crystal  space group  system  theory  remark  formation energy [eV]
Ge11Si  P3m1  neutral antisite silicon on the germanium sublattice (Si_{Ge}) (site 7 of 11), supercell of 36 atoms, under germanium-rich conditions  PBEsol  -  -0.06
cubic strontium titanium trioxide  Pm-3m  neutral vacancy on the titanium sublattice (V_{Ti}), 40-atom host supercell, chemical potentials taken from the elemental phases  MACE-MPA-0 (machine-learned potential)  -  14.62
NiAs-type nickel monoselenide  -  neutral vacancy on the selenium sublattice (V_{Se}), supercell of 32 atoms, under nickel-rich conditions  PBEsol  -  0.94
Mg2Pd3O8  P63mc  neutral vacancy on the magnesium sublattice (V_{Mg}) (6-fold site), 26-atom host supercell, chemical potentials taken from the elemental phases  LDA  doubtful: it includes the strain energy of another functional's geometry  8.08